Calculated properties

When an O atom (neighbours Ga at 1.90 Å (which has 4 O), In at 2.20 Å (7 O), In at 2.21 Å (6 O), In at 2.57 Å (6 O); 3.27 Å from the defect) at an O vacancy (charge 0; the missing O was bonded to 2 Ga and 1 Zn; nearest metals Ga at 1.4 Å, Zn at 1.4 Å, Ga at 2.1 Å, Zn at 3.5 Å and Zn at 3.6 Å) in a-InGaZnO4 (cooling rate 3 K/ps) is calculated with r²SCAN (remark: such values missed their lab check; a learned potential made the glass), the ¹⁷O quadrupole coupling C_Q (eQV_zz/h) is 1.46 MHz and the EFG tensor asymmetry is 0.65.